Computed values

HSE06 gives the (010) PtNiCu6 surface (C2/m, #12) (7.3 Å thin film) (remark: doubtful: it includes the strain energy of another functional's geometry) a surface energy of 1.6 J/m2. PET-OMAD-S (machine-learned potential) gives the (001) IrAsTe surface (P21/c, #14) (9.3 Å thin film) a surface energy of 1.0 J/m2.